First-principles data

## cleavage of the BCl2–I bond in gas-phase BCl2I
B2GP-PLYP-D3(BJ)//ωB97X-D3(BJ) results
remark: not checked against measurements
bond strength (BDE, 0 K): 3.38 eV

## the gas-phase reaction Hf(CH3O)3Cp + Si(OH)(CH3)(OSiH3)2 → Hf(OSi(CH3)(OSiH3)2)(CH3O)3 + CpH, second reactant: a molecular model of a silanol beside a methyl; surface modeled: a low-k organosilicate
PBE0-D3(BJ)//ωB97X-D3(BJ) results
remark: not checked against measurements; another of the model's groups binds in the highest saddle, which may lie too low
enthalpy of the singlet transition state relative to the separated reactants at 298 K: 14.8 kJ mol⁻¹

## interstitial oxygen in amorphous indium gallium oxide (In:Ga = 1:1), at a site where it rests at charge 0 as a peroxide ion, with O bonded to Ga at 1.92 Å, In at 2.27 Å, and O bonded to Ga at 1.91 Å, Ga at 2.05 Å, Fermi level at the conduction band minimum, against ½O2
HSE06 (relaxed in HSE06) results
remark: a learned potential made the glass; not checked against measurements, and a related check on crystals missed; one site in one model
energy required to form the defect in charge state 0: 0.87 eV
energy required to form the defect in charge state -1: 0.64 eV
energy required to form the defect in charge state -2: -0.51 eV

## C15 Al2Y
LAK results
remark: not checked against measurements
ρ₀ × λ, isotropic constant electron mean free path: 18.1 ×10⁻¹⁶ Ω m²

## cobalt-doped Hf0.5Zr0.5O2 in the polar Pca2_1 phase, Co on 3.12% of cation sites with compensating V_O on 1.56% of O sites, stress-free, one quasi-random Zr16Hf15CoO63 cell, uniform polarization reversal through the tetragonal structure
DFT (LDA) results
remark: the same calculation in r2SCAN+rVV10 missed its lab check; real films switch at far lower fields
intrinsic coercive field for forward switching, from the steepest slope of the energy path: 11.0 MV/cm
homogeneous-switching coercive field from the path's steepest slope, backward: 9.9 MV/cm

## adsorbed I atom on the Si-terminated TiSi(210) surface (b < c < a)
rev-vdW-DF2 results
vibrational zero-point energy change accompanying adsorption: 0.01 eV
adsorbate net charge from Bader charge analysis: -0.48 e
work function shift on adsorption at 1 adsorbate per 0.97 nm²: 0.13 eV
maximum harmonic vibrational wavenumber of the adsorbate: 106 cm-1

## gaseous CClBr2⁻, anion of: dibromochloromethyl radical
ωB97M-V//ωB97X-D3(BJ) results
spin multiplicity of the ground state: 1

## α-quartz silicon dioxide, point defect C_{i}, net spin 0 μB at charge +2 and 1 μB at charge +1
DFT-HSE06 results
remark: the same atoms are lower as another defect; one charge is never the lowest (negative U); one vibration describes it poorly; such values missed their lab check
S_HR in charge state +2, from the geometry of charge state +1: 64
effective phonon energy at charge +2, +2/+1 configuration coordinate: 58 meV
S_HR in charge state +1, from the geometry of charge state +2: 45
effective phonon energy at charge +1, +2/+1 configuration coordinate: 50 meV

## gas-phase RhO(OH)2 fragmentation yielding RhO(OH) and OH
r²SCAN-D4//ωB97X-D3(BJ) results
remark: not checked against measurements
bond strength (BDE, 0 K): 3.34 eV

## H/Si(100)-(2×1) at one H per dimer atom, reaction Ge2H6 → GeH2(GeH3)* + H* (opening one of the surface's Si-Si bonds), 1.18 nm² cell, gas at 10 Pa
transition-state theory on rev-vdW-DF2//r²SCAN+rVV10 results
remark: this method missed its lab check on sticking probabilities
Arrhenius activation energy for reaction from the adsorbed state (250 °C): 2.04 eV
common logarithm of the forward reaction rate coefficient (per second, from the adsorbed state) at 250 °C: -6.8
log10 k_r (reverse reaction, k_r in s⁻¹) at 250 °C: -8.2
log10 of the reaction probability at 250 °C: -20.4

## neutral N atom interacting with a neutral Au atom in vacuum, lowest electronic state found, relative to the separate atoms
scalar-relativistic Hartree-Fock results
remark: not checked against measurements
potential energy of interaction with the atoms 1.1 Å apart: 34.19 eV
potential energy of interaction with the atoms 1.2 Å apart: 20.92 eV
potential energy of interaction with the atoms 1.3 Å apart: 12.72 eV
potential energy of interaction with the atoms 1.4 Å apart: 7.665 eV
potential energy of interaction with the atoms 1.5 Å apart: 4.560 eV
potential energy of interaction with the atoms 1.6 Å apart: 2.660 eV

## the Si vacancy on Pt-terminated I4/mmm Pt2Si(101), ideal cut, lowest-energy termination
DFT-PBEsol results
remark: the same calculation in r2SCAN missed its lab check on pure metals' adatoms; a lower path may exist; this ideal face wouldn't be stable in equilibrium
energy barrier to migration parallel to [010]: 2.10 eV
diffusion activation energy Q = E_f + E_m along [010], stoichiometric crystal at 300 °C: 4.06 eV
migration energy barrier transverse to [010]: 2.29 eV
activation energy Q for diffusion transverse to [010], formation plus migration, at exact stoichiometry and 300 °C: 4.25 eV

## OH-terminated m-HfO2(-111) (terminal OH: 2.3 nm⁻², bridging OH: 2.3 nm⁻²), surface Hf atom (bonded to 6 O, and to F of the adsorbate; 1.6 Å below the adsorbate-free surface's top heavy atom; one of 2 alike) beside intact adsorbed MoF6, coverage 0.76 per nm²
HSE06 ΔSCF on r²SCAN+rVV10 geometries results
remark: its lab check passed, but had no case like this; partly dissociated, with a bond stretched by over 18%; less sure for a transition metal in a compound
Hf 4f7/2 binding energy shift relative to the substrate peak: 0.30 eV

## low-density a-InGaZnO4 (ρ = 4.75 g/cm³), O atom (bonded to 2 In and 2 Zn; 2.98 Å from the defect) at an O vacancy holding two H (charge 0; as two H on metals; the missing O was bonded to 2 In, 1 Ga and 1 Zn; nearest metals Zn at 2.0 Å, Ga at 2.4 Å, In at 2.5 Å, In at 2.5 Å and Ga at 3.3 Å)
DFT-r2SCAN results
remark: such values missed their lab check; a learned potential made the glass
¹⁷O C_Q: 3.01 MHz
electric field gradient asymmetry parameter: 0.38

## neutral O atom interacting with a neutral Cs atom in vacuum, lowest electronic state found, head-on collision, by centre-of-mass energy
scalar-relativistic CCSD(T) results
remark: not checked against measurements
minimum internuclear distance at a collision energy of 1000 eV: 0.4773 Å
minimum internuclear distance at a collision energy of 3000 eV: 0.3109 Å

## reactant complex of the gas-phase ligand exchange Ru(EtCp)2 + AlCl3 → Ru(EtCp)Cl + Al(EtCp)Cl2, singlet
r²SCAN-D4//ωB97X-D3(BJ) results
remark: not checked against measurements
298 K enthalpy referenced to the isolated reactants: -74.3 kJ mol⁻¹